Task: estimate the r2SCAN result for orthorhombic Ca-La-Ir compound CaLa4Ir2 (No. 46).
Answer: mean Bader charge (Ca) 1.01 e, mean Bader charge (La) 0.86 e and mean Bader charge (Ir) -2.22 e

Q: What does r2SCAN give for monoclinic Cu2O5As (No. 7)?
A: The gap slope with pressure is 35.1 meV/GPa, the calculated gap slope with log volume is -2.41 eV, the log moment slope with log volume is -0.97 and the hydrostatic bulk modulus is 68.5 GPa.

Task: estimate the r2SCAN result for Co3InB (Pm-3m).
Answer: elastic constant (C11) 375 GPa, elastic constant (C12) 85.5 GPa and elastic constant (C44) 73.3 GPa

Q: What does r2SCAN give for hexagonal Li2CuAs (lithium copper arsenide) (No. 194)?
A: The elastic constant (C11) is 157 GPa, the elastic constant (C12) is 46.8 GPa, the elastic constant (C13) is 11.8 GPa, the elastic constant (C33) is 87.9 GPa and the elastic constant (C44) is 27.8 GPa.